crystal  system  method  remark  result
free-standing (100) slab of antipolar orthorhombic (Pbca) HfO<sub>2</sub> with 6 cation layers  10.0 × 5.2 × 5.0 Å cell setting, surface peroxide formed by adding 1 O per face per 26 Å² cell  r²SCAN+rVV10  not checked against measurements  mean bond length of O bound to 2 cations (at the surface) 2.03 Å; mean Bader charge of O bound to 2 cations (at the surface) -1.25 e; mean bond length of O bound to 3 cations (at the surface) 2.09 Å; mean Bader charge of O bound to 3 cations (at the surface) -1.31 e; mean bond length of O bound to 4 cations (at the surface) 2.19 Å; mean Bader charge of O bound to 4 cations (at the surface) -1.34 e
freestanding (001)-oriented Hf<sub>0.5</sub>Zr<sub>0.5</sub>O<sub>2</sub> thin film 2 cation layers thick, cut from the ferroelectric orthorhombic Pca2_1 phase  [001] polar axis, Hf and Zr on alternating atomic planes, pristine surfaces identified by the unrelaxed slab's polarization  r²SCAN+rVV10  not checked against measurements; the film left that phase as it relaxed, and what it became depends on the search  mean bond length of O bound to 2 cations (at the polarization's positive face) 2.01 Å; mean Bader charge of O bound to 2 cations (at the polarization's positive face) -1.28 e; mean bond length of O bound to 3 cations (at the polarization's positive face) 2.08 Å; mean Bader charge of O bound to 3 cations (at the polarization's positive face) -1.31 e
freestanding (111)-oriented ZrO<sub>2</sub> thin film 2 cation layers thick, cut from the ferroelectric orthorhombic Pca2_1 phase  c-axis polarization, per 46 Å² cell: 1 extra OH⁻ on the positive side, 1 extra H⁺ on the negative side  r²SCAN+rVV10  not checked against measurements  mean bond length of O bound to 2 cations (at the polarization's positive face) 2.01 Å; mean Bader charge of O bound to 2 cations (at the polarization's positive face) -1.27 e; mean bond length of O bound to 3 cations (at the polarization's positive face) 2.17 Å; mean Bader charge of O bound to 3 cations (at the polarization's positive face) -1.32 e; mean bond length of O bound to 4 cations (at the polarization's positive face) 2.20 Å; mean Bader charge of O bound to 4 cations (at the polarization's positive face) -1.35 e